Within HSE06, the (11-20) surface of Ti3VC2Sb2 (P3m1) (8.0 Å film) (remark: doubtful: it includes the strain energy of another functional's geometry) is found to have an E_surf of 1.8 J m⁻².
The (11-20) surface of Rh3Cu (R-3m) (8.0 Å film) was studied in r2SCAN+SOC (remark: doubtful: it includes the strain energy of another functional's geometry), where its E_surf equals 2.4 J m⁻².
The (001) facet of NaCuF3 (sodium trifluorocuprate) (Pnma) (thickness t = 5.4 Å) was studied in SOGGA (remark: doubtful: it includes the strain energy of another functional's geometry), where its E_surf equals 0.3 J m⁻².
Within r2SCAN, the (110) surface of ScHf4Zn5 (P4/mmm) (6.9 Å film) is found to have an E_surf of 1.8 J m⁻².
Within MACE-MPA-0 (machine-learned potential), the (100) facet of AuCu2Zn (I-4m2) (thickness t = 7.5 Å) is found to have an E_surf of 1.1 J m⁻².
The (11-20) facet of Ga3Al2N2As3 (R3m) (thickness t = 3.7 Å) was studied in r2SCAN, where its E_surf equals 0.1 J m⁻².
As measured, the (110) surface of InP (F-43m) has a surface energy of 0.86 J/m² ((110) face, fracture surface energy). The (110) facet of zinc-blende indium monophosphide (thickness t = 18.7 Å) was studied in PBEsol, where its E_surf equals 0.7 J m⁻².
The (110) facet of MnFe2Ga (Fm-3m) (thickness t = 6.0 Å) was studied in HSE06 (remark: not the ground state; doubtful: it includes the strain energy of another functional's geometry), where its E_surf equals 1.1 J m⁻².
The (110) facet of Hf2AgCu (P4mm) (thickness t = 11.7 Å) was studied in MACE-MPA-0 (machine-learned potential), where its E_surf equals 1.6 J m⁻².
Within HSEsol, the (11-20) surface of LaAu4AgGa2 (R-3m) (8.9 Å film) (remark: doubtful: it includes the strain energy of another functional's geometry) is found to have an E_surf of 1.0 J m⁻².
The (100) facet of BaFe2Se4 (I4/m) (thickness t = 7.7 Å) was studied in r2SCAN (remark: doubtful), where its E_surf equals -0.4 J m⁻².
The (001) facet of LiScSi2O6 (C2/c) (thickness t = 7.5 Å) was studied in HISS (remark: doubtful: it includes the strain energy of another functional's geometry), where its E_surf equals 1.6 J m⁻².